Cu(111) (clean surface), full inhibitor layer of chlorotrimethylsilane (bound by SiMe3Cl → SiC3H9* + Cl*), 1.48 nm² cell, 2.0 molecules per nm² by rev-vdW-DF2//r2SCAN+rVV10 (remark: r2SCAN+rVV10 missed its lab check on layers' densities and losses; this layer may not form) -> total reaction energy of the layer divided by its number of molecules -0.68 eV, reaction energy of putting back the most weakly held molecule -0.80 eV